{"formula": "ZnFeO2", "sg": "Fdd2, no. 43", "xc": "r2SCAN+U", "shear modulus [GPa]": 27, "E-modulus [GPa]": 76}
{"formula": "Ag2Zn2O5", "sg": "P42mc", "xc": "DFT-r2SCAN", "net magnetic moment μ [μB/atom]": 0.0}